Computed values

With HISS, we obtain for Mg2SeTe in I-42d a calculated band gap of 3.62 eV.

Calculations on tetragonal MnNi₃La₂Si₄ in P4̄m2 with HSE06 yield a calculated band gap of 0.00 eV.